First-principles data

crystal  space group  case  functional  remark  result
RuCpEt(CO)2 adsorbed on amorphous SiO2 with 2.1 OSiMe3 and 2.1 OH per nm²  -  adsorbed without dissociation, 0.69/nm²  HSE06-D3//r²SCAN+rVV10  not checked against measurements; one small patch, and a learned potential made the glass; the surface is metastable, as it has a lower form  adsorption energy (negative if bound) -0.82 eV
second transition state in the aqueous cleavage of the Si-O bond of Si(CH(CH3)2)(OH)2-OSiH3 (a cluster model of a low-k film or a silane's monolayer) by F⁻  -  3 further explicit waters, etchant at 1 mol/L, associative path; at this point: Si-O breaks  B3LYP-D4/C-PCM  -  Si-O distance (bond to the leaving group) 2.277 Å; magnitude of the imaginary frequency 167 cm-1
Ru  P6₃/mmc  substrate-free layer, 0.85 nm thick, parallel to the (0001) plane, at 300 K, for charge transport in the [11-20] direction in a slab of 4 atomic planes  PBEsol on rescaled r²SCAN geometries  not checked against measurements  ballistic conductance per width 20.1 G₀/nm; ballistic conductance per cross-sectional area 1.83 ×10¹⁵ S/m²; ratio to the bulk's ballistic conductance per area 1.25; ratio to the bulk's conductivity (at the same constant relaxation time) 0.987
Pt  Fm-3m  in shear on (111) along [-1-12], other stresses relaxed  r2SCAN  a lower, probably false magnetic state was set aside  strain normal to the plane (at 1.4% shear strain) 0.1 %; strain normal to the plane (at 3.5% shear strain) 0.5 %
polar orthorhombic ZrO₂  -  Y_Zr center  r2SCAN  -  distance from the Y atom to its nearest neighbour, O (charge 0) 2.16 Å; displacement of the Y atom from the lattice site (charge 0) 0.04 Å
HCl(ads) on NiSi(111) with Ni/Si termination  -  -  rev-vdW-DF2  this method missed its lab check on binding energies  harmonic free energy of adsorption at 10 Pa (200 °C) 0.69 eV; harmonic free energy of adsorption at 10 Pa (300 °C) 0.89 eV; harmonic free energy of adsorption at 10 Pa (400 °C) 1.08 eV
the reaction (CH3)3CNH2* → CH3C(CH2)(CH3)NH2* + H* on Mo(110) precovered with 3.6 PF3 per nm²  -  1.12 nm² cell  rev-vdW-DF2  -  C-H distance in the transition state (breaking bond) 1.56 Å; magnitude of the transition state's imaginary frequency (rigid slab) 1046 cm-1; net Bader charge on the adsorbate in the transition state -0.18 e; zero-point correction to the forward barrier -0.16 eV
amorphous-phase InGaZnO₄  -  O atom (bonded to 1 In, 1 Ga and 2 Zn; 3.93 Å from the defect) at an O vacancy (charge 0; the missing O was bonded to 1 In and 2 Ga; nearest metals Ga at 1.9 Å, In at 2.2 Å, Ga at 3.0 Å, In at 3.0 Å and Zn at 3.5 Å)  HSE06 on r²SCAN geometries  such values missed their lab check; a learned potential made the glass; includes a lasting rearrangement of the glass  quadrupole coupling C_Q of ¹⁷O -2.33 MHz
pair of neutral Rh and La atoms in vacuum  -  lowest-energy electronic state found  scalar-relativistic r²SCAN  -  highest occupied orbital energy (1.4 Å apart) -3.13 eV; highest occupied orbital energy (1.5 Å apart) -3.14 eV; highest occupied orbital energy (1.6 Å apart) -3.17 eV; highest occupied orbital energy (1.8 Å apart) -3.31 eV; highest occupied orbital energy (2 Å apart) -3.48 eV
WF₆/TiN(100), clean surface  -  adsorbed without dissociation, 0.86/nm²  RPA@PBEsol//r²SCAN+rVV10  not checked against measurements  adsorption energy (negative if bound) -3.31 eV
adsorbate-free W (110) facet  -  O atom (bonded to C, and to 2 W of the surface) of intact adsorbed acetic acid, adsorbed at a surface density of 0.88 × 10¹⁴ per cm²  PBEsol ΔSCF on r²SCAN+rVV10 geometries  its lab check passed, but had no case like this; at best metastable, as a reacted form is lower  core-level O 1s binding energy (from the Fermi level, calibrated to one measured line) 531.80 eV
a-Ta₂O₅ with an OH site density of 4.7 sites/nm²  -  reaction O-H* + Ru(tmm)(CO)3 → O-Ru(CO)3(tmm·H)* (Ru(tmm)(CO)3 = tricarbonyl(trimethylenemethane)ruthenium) at a full inhibitor layer of acetylacetone (enol) (bound by Hacac + OH* → C5H7O2* + H2O; 3.1 per nm²), 1.27 nm² surface unit cell  ωB97M-V//r²SCAN+rVV10  not checked against measurements; one patch of a glass that a learned potential made; the slab has a lower form  transition-state energy (relative to the separated reactants) 1.21 eV; activation barrier (from the adsorbed state) 1.97 eV; shift of the transition-state energy by the inhibitor (inhibited less uninhibited surface, each at its best site) 0.96 eV; reaction energy (from the separated reactants to the adsorbed products) -0.07 eV
the gas-phase reaction Rh(C5Me5)(cod) + H2 → RhH(cod) + C5Me5H  -  cod: 1,5-cyclooctadiene  PBE0-D3(BJ)  -  magnitude of the transition state's imaginary frequency 1060 cm-1; H-H distance in the transition state (breaking bond) 1.130 Å; Rh-C distance in the transition state (breaking bond) 2.731 Å; C-H distance in the transition state (forming bond) 1.465 Å; Rh-H distance in the transition state (forming bond) 1.630 Å
hydroxylated bixbyite Y2O3(111), with 3.1 bridging OH per nm², after replacing 3.1 OH per nm² by Cl  -  1.94 nm² cell  r²SCAN+rVV10  -  highest occupied level of the slab's upper half (relative to vacuum) -6.89 eV; lowest unoccupied level of the slab's upper half (relative to vacuum) -2.29 eV
amorphous Si₃N₄ with 4.3×10¹⁴ cm⁻² NH₂ and 4.3×10¹⁴ cm⁻² NH  -  reaction [CHO2]* + HfCl4 → Cl* + [CHO2]HfCl3 at a full inhibitor layer of HCOOH (bound by HCOOH + NH2* → CHO2* + NH3; 4.3 per nm²), less one molecule per cell,, 1.16 nm² periodic slab, gas held at 10 Pa  transition-state theory on rev-vdW-DF2//r²SCAN+rVV10  not checked against measurements; an unconfirmed saddle; its edge-sharing tetrahedra may be unusually reactive; one patch of a glass that a learned potential made; the slab has a lower form; with estimated vibrations  log10 of the net rate per site in s⁻¹, ignoring competing reactions (150 °C) -1.8; log10 of the net rate per site in s⁻¹, ignoring competing reactions (250 °C) 0.0; log10 of the net rate per site in s⁻¹, ignoring competing reactions (350 °C) -0.1
(10-10) surface of AlN with one NH₂ group bound to each outermost aluminum atom and one hydrogen atom to each outermost nitrogen atom  -  surface Al atom (bonded to 4 N; 1.7 Å below the surface's top heavy atom; one of 6 alike)  HSE06 ΔSCF on r²SCAN+rVV10 geometries  its lab check passed, but had no case like this; its calibration, in a metal, may not carry over  core-level Al 2p3/2 binding energy (from the vacuum level, calibrated to one measured line) 77.39 eV
orthorhombic CuS  -  relaxed using the r2SCAN functional, a the shortest axis and c the longest  r2SCAN  -  ballistic conductance per area (across the (001) plane) 0.141 ×10¹⁵ S/m²; ballistic conductance per area (across the (100) plane) 0.427 ×10¹⁵ S/m²; ballistic conductance per area (across the (010) plane) 0.419 ×10¹⁵ S/m²; ballistic conductance per area (across the (110) plane) 0.419 ×10¹⁵ S/m²; ballistic conductance per area (across the (101) plane) 0.417 ×10¹⁵ S/m²; ballistic conductance per area (across the (011) plane) 0.392 ×10¹⁵ S/m²
CH₃N(C)CH₂CH₂NCH₂(ads) on NiAl(110) with Al/Ni termination  -  -  r²SCAN+rVV10//rev-vdW-DF2  the same calculation in rev-vdW-DF2 missed its lab check  formation energy (against CH4(g), NH3(g) and H2(g)) 6.46 eV
amorphous In-Ga-Zn-O (In:Ga:Zn = 1:1:2)  -  O atom (of a hydroxyl; neighbours Ga at 1.94 Å (which has 4 O), Zn at 2.05 Å (4 O), Zn at 2.21 Å (5 O); H at 0.998 Å; 1.0 Å from the defect) at interstitial H (charge +1; as a hydroxyl; nearest metals Ga at 2.4 Å, Zn at 2.5 Å, Zn at 2.6 Å, Zn at 2.8 Å and Ga at 2.9 Å)  HSE06 on r²SCAN geometries  such values missed their lab check; a learned potential made the glass  quadrupole coupling C_Q of ¹⁷O -4.46 MHz; field-gradient asymmetry η 0.54
substitutional H on an O site in amorphous indium zinc oxide (In/Zn = 2/1)  -  site with 3 In neighbours, averaged over 5 sites  HSE06  a learned potential made the glass; not checked against measurements; in r2SCAN it would probably ionise first at some sites  lowest single-hop barrier (charge +1, from H on metal to a hydroxyl) 1.01 eV
bare (111) face of copper  -  butylsilane adsorbed, 0.88 nm² periodic slab, gas held at 10 Pa  transition-state theory on optB88-vdW//r²SCAN+rVV10  not checked against measurements  log10 of the equilibrium fractional coverage by the intact molecule, ignoring reactions (250 °C) -9.0
Mg at the coincidence interface of Mo(110) with Ru(0001)  -  one solute atom per 1.05 nm², matched at 15:16 surface cells, rotated by 24.7°, Ru strained by 3% and 0.9%  r2SCAN  this method missed its lab check; an idealized interface, with no sites tried inside the Ru  Rice-Wang change in the work of separation per solute atom (negative if embrittling) (solute on the Mo fracture surface) -0.90 eV; change in the work of separation per area (solute on the Mo fracture surface) -0.14 J/m²
gaseous AsO2I  -  name: iododioxoarsenic  r²SCAN-D4//ωB97X-D3(BJ)  not checked against measurements; probably a little low, as the bonds to iodine come out too short  vertical electron affinity 1.70 eV; anion vertical detachment energy 3.80 eV
reaction Mo(N(CH3)2)2(NH)* → Mo(N(CH3)2)2N* + H* on Mo/N-terminated β-Mo2N(001)  -  -  harmonic transition-state theory on optB88-vdW//rev-vdW-DF2  the same calculation in rev-vdW-DF2 missed its lab check on barriers  log10 of the forward rate constant in s⁻¹ (200 °C) 7.6; log10 of the forward rate constant in s⁻¹ (300 °C) 8.6; log10 of the forward rate constant in s⁻¹ (400 °C) 9.4; log10 of the backward rate constant in s⁻¹ (300 °C, per site at unit coverages) 3.1